Simulation summary

With HSE06-D3(BJ)//r²SCAN+rVV10, we obtain for the etch reaction SnF4(s) + 3 H(Me2amd)(g) → SnF(Me2amd)3(g) + 3 HF(g) (Me2amd = N,N'-dimethylacetamidinate) of bulk SnF4 (space group I4/mmm) (remark: only r2SCAN+rVV10 has a lab check's verdict) an overall reaction energy per atom removed of 1.57 eV. With r²SCAN+rVV10, we obtain for the reaction Zn* + 2 F* + CH3CN(g) → Zn vacancy + ZnF2(CH3CN)(g) at a top Zn atom (originally bonded to 5 F) on ZnF2 (110) (in-plane supercell area: 1.65 nm2) (remark: not checked against measurements) an overall reaction energy per atom removed of 3.34 eV.